DFT results

compound & space group & method & remark & electron band mass [m0] \\
\hline
BeZn$_{2}$SeTe$_{2}$ & P6$_{3}$mc, no. 186 & DFT (PBEsol) & - & 0.13 \\
Mg$_{6}$HfO$_{8}$ & Fm-3m, no. 225 & WC & - & 0.35 \\
Ag$_{2}$CdSnSeS$_{3}$ & Pm, no. 6 & hybrid DFT (HSE06) & - & 0.18 \\
ZnSiN$_{2}$ & R-3m, no. 166 & MGGAC & - & 0.44 \\
Ba$_{2}$TaVN$_{6}$ & Amm2, no. 38 & hybrid DFT (HSE06) & - & 0.73 \\
CsGaSe2 & C2/c & hybrid DFT (HSE06) & - & 0.28 \\
HfSnPt$_{2}$Se$_{8}$ & P2/m, no. 10 & r2SCAN+rVV10 & - & 0.36 \\
Mo$_{3}$Se$_{4}$TeS & Cm, no. 8 & r2SCAN+rVV10 & doubtful: the gap is so narrow that the bands may be inverted & 0.97 \\
ScSO & Cmce, no. 64 & DFT (r2SCAN) & doubtful & 0.74 \\
MgPtO3 & R3c & DFT (r2SCAN) & - & 1.69 \\
MgGa2PbN4 & #25 & DFT (r2SCAN) & - & 0.09 \\
YAgO$_{2}$ & C2/m, no. 12 & SCAN+rVV10 & - & 0.62 \\
Zn$_{3}$WN$_{4}$ & I-42m, no. 121 & hybrid DFT (HSE06) & - & 0.63 \\
ordered Al$_{2}$STe$_{1.5}$Se$_{0.5}$ & P1, no. 1 & DFT (r2SCAN) & - & 0.39 \\
NaAu$_{2}$AlF$_{6}$ & R-3, no. 148 & r2SCAN+rVV10 & - & 0.53 \\
CrAlH6 & #148 & PBEsol+U+SOC & - & 0.71 \\